First-principles data

SnCu5Si (space group P4/mmm) by PBEsol (remark: without LO-TO splitting) -> highest Γ-point phonon frequency 362 cm⁻¹
Ni2PdCuGe2 (space group P4mm) by r2SCAN+rVV10 -> mean density of states in a window of roughly ±0.2 eV centred on E_F 0.477 states/eV per atom